Computed values

Q: What does HSE06 give for MoAs<sub>2</sub> (C2/m) (+1.5% [001] uniaxial strain)?
A: The calculated band gap is 0.0 eV.
In experiments on unstrained MoAs2 (C2/m), the band gap is 0 eV (a metal, no gap).

Task: estimate the optB88-vdW result for InSiTe<sub>3</sub> (P-31m) (-1.6% [1-100] uniaxial strain).
Answer: calculated band gap 0.4 eV

Q: What does r²SCAN give for La6Sb3Se2S (C2/m) (-3% uniaxial strain along [010])?
A: The calculated band gap is 0.0 eV.

Task: estimate the optB88-vdW result for Ga<sub>2</sub>BP<sub>3</sub> (Imm2).
Answer: calculated band gap 0.9 eV

Task: estimate the LDA result for TlSe-type InGaTe<sub>2</sub> (I4/mcm) (pressure: 4 GPa).
Answer: calculated band gap 0.0 eV

Q: What does PBEsol give for YAgTe<sub>2</sub> (P-3m1)?
A: The calculated band gap is 0.3 eV.

Task: estimate the rev-vdW-DF2 result for B<sub>2</sub>AsN (P-4m2) (under biaxial strain of +1.5% in the (001) plane, other dimensions fixed) (remark: doubtful: the gap is so narrow that the bands may be crossed or inverted).
Answer: calculated band gap 0.1 eV

Q: What does HSE06 give for Al<sub>5</sub>Bi<sub>2</sub>AsSb<sub>2</sub> (R3m)?
A: The calculated band gap is 0.6 eV.

Q: What does LC-ωPBE give for KCd4Sb3 (P4/mmm)?
A: The calculated band gap is 4.1 eV.

Q: What does optB88-vdW give for Ca4PBr5 (C2/m)?
A: The calculated band gap is 2.0 eV.

Q: What does HSEsol give for SrZn2Ga3 (P6/mmm)?
A: The calculated band gap is 0.0 eV.

Q: What does HSE06 give for GaB<sub>4</sub>N<sub>3</sub>P<sub>2</sub> (Imm2)?
A: The calculated band gap is 1.8 eV.

Task: estimate the HSE06 result for Sr<sub>2</sub>PtSe (R-3m) (fixed Ba<sub>2</sub>PtSe cell).
Answer: calculated band gap 1.8 eV

Task: estimate the WC result for AlB<sub>4</sub>N<sub>5</sub> (R3m) (pressure: 15 GPa).
Answer: calculated band gap 2.7 eV

Q: What does r2SCAN50 give for SiC (Pnnm) (pressure: 9 GPa)?
A: The calculated band gap is 3.5 eV.
In the lab, SiC (6H, P63mc) at ambient pressure shows a band gap of 3.0 eV (300 K).

Task: estimate the HSE06 result for anatase (TiO<sub>2</sub>) (applied [100]–[001] shear of +3%).
Answer: calculated band gap 3.6 eV
Measurements on unstrained TiO2 (anatase, I41/amd) find a band gap of 3.2 eV.